First-principles data

r2SCAN+rVV10 gives an orthorhombic perovskite GdGaO3 (001)/cubic PrN (100) junction an interface separation energy of 1.00 J/m^2, a shortest film–substrate distance of 2.33 Å and a dipole-induced potential shift at the interface of 0.19 eV.

r2SCAN with HSE06 band edges predicts that Al2O3 with a crystalline IrNi metal gate, interfacial oxygen 7 nm⁻² (remark: a learned potential made the glass; doubtful) has a hole injection barrier of 2.151 eV.

HSE06 with spin–orbit coupling predicts that the In0.25Al0.75As0.75Sb0.25/In0.3125Al0.4375Ga0.25As heterojunction, coherently strained to (001)-oriented InP has a conduction band offset E_c(In0.3125Al0.4375Ga0.25As) − E_c(In0.25Al0.75As0.75Sb0.25) of -0.402 eV, a valence band offset E_v(In0.25Al0.75As0.75Sb0.25) − E_v(In0.3125Al0.4375Ga0.25As) of 0.088 eV, a calculated band gap of In0.25Al0.75As0.75Sb0.25 of 1.589 eV and a calculated band gap of In0.3125Al0.4375Ga0.25As of 1.275 eV.

r2SCAN+rVV10 with HSE06 band edges gives P63/mmc Nb4AlC3(0001) on Pnma BaH2(100) (remark: this method failed a lab check: a barrier's change between two metals on one substrate) an electron injection barrier of 0.84 eV and a hole injection barrier of 3.05 eV.

r2SCAN+rVV10 with HSE06 band edges gives P2/c GdTaO4(010) on Pnma SrGd2O4(100) (remark: 4f levels left out) a valence band offset E_v(GdTaO4) − E_v(SrGd2O4) of -1.78 eV and a conduction band offset E_c(GdTaO4) − E_c(SrGd2O4) of -1.27 eV.

r2SCAN+rVV10 with HSE06 band edges gives rhombohedral Sb (0001) on top of rhombohedral Fe2O3 (0001) (remark: this method failed a lab check: a barrier's change between two metals on one substrate) an electron injection barrier of 1.58 eV and a hole injection barrier of 1.86 eV.

HSE06 with spin–orbit coupling predicts that the Cd0.1875Zn0.8125O/ZnO heterojunction, coherently strained to (0001)-oriented ZnO has a conduction band offset E_c(ZnO) − E_c(Cd0.1875Zn0.8125O) of 0.450 eV, a calculated band gap of Cd0.1875Zn0.8125O of 1.915 eV and a calculated band gap of ZnO of 2.472 eV.

DFT (r2SCAN) predicts that largely disordered Ba on amorphous Al2O3 with 2 O/nm² between them (remark: a learned potential made the glass) has a work function of the separated electrode of 2.425 eV and a rigid work of separation of 2.709 J/m^2.

r2SCAN with HSE06 band edges predicts that Al2O3 with a crystalline TaZrN2 metal gate, interfacial oxygen 2 nm⁻² (remark: a learned potential made the glass; doubtful) has a hole injection barrier of 3.423 eV.

DFT (r2SCAN) gives Tb on 3C-SiC (110) an energy per unit interface area of 0.48 J/m^2.

r2SCAN+rVV10 with HSE06 band edges gives the tetragonal MnO2 (101)/rhombohedral NiTiO3 (0001) interface a valence band offset E_v(MnO2) − E_v(NiTiO3) of -0.42 eV and a conduction band offset E_c(MnO2) − E_c(NiTiO3) of -2.81 eV.

r2SCAN with HSE06 band edges gives crystalline Pt on amorphous HfO2 with 7 O/nm² between them (remark: a learned potential made the glass; doubtful) a hole injection barrier of 1.503 eV.

r2SCAN+rVV10 gives a hexagonal La (0001)/hexagonal MoTe2 (0001) junction a shortest film–substrate distance of 3.23 Å and a dipole-induced potential shift at the interface of -0.83 eV.

dielectric-dependent PBE0 gives amorphous In0.6Ga0.4O1.5 on GaN (remark: a learned potential made the glass) a calculated gate dielectric bandgap of 3.169 eV.

r2SCAN+rVV10 predicts that a tetragonal TiAl (101)/orthorhombic Y3TaO7 (110) junction (remark: this method failed a lab check: work of separation) has an interface separation energy of 1.92 J/m^2.

r2SCAN+rVV10 with HSE06 band edges predicts that cubic TaN (100) on top of orthorhombic MgB7 (010) (remark: this method failed a lab check: a barrier's change between two metals on one substrate) has an electron injection barrier of 1.35 eV and a hole injection barrier of 0.81 eV.